Computed values

CdBeF4 (I41/a), temperature: 300 by r²SCAN => lattice thermal conductivity in its best direction at 300 K by the Boltzmann equation in r2SCAN 4.03 W/(m K), mean lattice thermal conductivity with one isotope of each element at 300 K by the Boltzmann equation in r2SCAN 3.59 W/(m K), mean width of the phonons, as a share of their frequency, in r2SCAN at 300 K 2.8 %, share of the heat-carrying phonons' scattering that is by four-phonon collisions at 300 K by the Boltzmann equation in r2SCAN 8 %, free path beyond which half of the heat is carried at 300 K by the Boltzmann equation in r2SCAN 15.4 nm
Sr2LaAlO5 (Pna21), temperature: 300 by r²SCAN => lattice thermal conductivity in its best direction at 300 K by the Boltzmann equation in r2SCAN 1.98 W/(m K), mean lattice thermal conductivity with one isotope of each element at 300 K by the Boltzmann equation in r2SCAN 1.81 W/(m K), share of the heat-carrying phonons' scattering that is by four-phonon collisions at 300 K by the Boltzmann equation in r2SCAN 11 %, free path beyond which half of the heat is carried at 300 K by the Boltzmann equation in r2SCAN 18.2 nm